With PET-OMAD-S (machine-learned potential), we obtain for NbAuAl [I4mm] (remark: without LO-TO splitting) a top zone-centre optical mode of 320 cm⁻¹.
With PBEsol, we obtain for Hg₂Sn₂As₃Sb [C2] (remark: without LO-TO splitting) a top zone-centre optical mode of 216 cm⁻¹.